Within MACE-MPA-0 (machine-learned potential), Mn6Bi2P (manganese bismuth phosphide) (P-62m) is found to have a ΔH_f of 0.09 eV per atom. Within BEEF-vdW, Mn4FeCo3 intermetallic (Pmmm) is found to have a theoretical band gap of 0.00 eV. BaMgAg2Al (I-4m2) was studied in MN15-L, where its near-Fermi-level density of states (DOS, window half-width ≈ 0.2 eV) equals 0.567 states/eV per atom. RhPdNi2Sn2 (P4mm) was studied in GGA-PBEsol, where its cell volume per atom equals 15.3 A^3/atom. Within WC, BaCrS2 (P4/nmm) is found to have a theoretical band gap of 0.00 eV. Within GGA-PBEsol, Pt2Ag3 intermetallic (I4/mmm) is found to have a near-Fermi-level density of states (DOS, window half-width ≈ 0.2 eV) of 0.499 states/eV per atom, a G_Hill of 49.00 GPa, a polycrystalline Young's modulus (Hill) of 134.5 GPa, a C11 of 283.8 GPa, a C12 of 105.2 GPa and a C13 of 148.5 GPa. BeCd6Te7 (beryllium cadmium telluride) (R3) was studied in GGA-PBEsol, where its density equals 5.882 g cm⁻³, its average distance from each atom to its closest neighbor equals 2.669 Å, its a equals 11.85 Å, its lattice parameter c equals 10.99 Å and its average distance from the Cd site to its 4 nearest neighbors equals 2.798 Å. MnFeHfGe2 (manganese iron hafnium germanide) (I-4m2) was studied in PET-OMat-S (machine-learned potential), where its K_0 equals 142 GPa. Within MGGAC, Co2NiCu3 (P3m1) is found to have a near-Fermi-level density of states (DOS, window half-width ≈ 0.2 eV) of 0.550 states/eV per atom, an electron spin polarization in an energy window around E_F of -47.19 % and a largest atomic spin magnetic moment of 1.958 Bohr magnetons. BaAu2AlSn intermetallic (P4/nmm) (at 2 GPa) was studied in AM05, where its near-Fermi-level density of states (DOS, window half-width ≈ 0.2 eV) equals 0.564 states/eV per atom. Within EV93, NbMoS4 (niobium molybdenum sulfide) (R3m) is found to have a near-Fermi-level density of states (DOS, window half-width ≈ 0.2 eV) of 0.450 states/eV per atom. ordered BeCl1.5I0.5 (Cm) was studied in MACE-MPA-0+D3(BJ) (machine-learned potential), where its G_Hill equals 4.04 GPa, its polycrystalline Young's modulus (Hill) equals 10.60 GPa and its ν_VRH equals 0.311. ZrCuGa (P63/mmc) was studied in GGA-PBEsol, where its ΔH_f equals -0.48 eV per atom. BaPb3 intermetallic (R-3m) (+0.75% strain applied along the [0001] axis) was studied in r²SCAN (remark: doubtful), where its elastic strain energy equals 0.318 meV per atom. Sr2HfPtO6 (Fm-3m) was studied in mTASK (remark: doubtful), where its conduction-band effective mass equals 0.42 mₑ. Pb3Se4 (lead selenide) (Pbam) was studied in GGA-PBEsol, where its cell volume per atom equals 27.9 A^3/atom.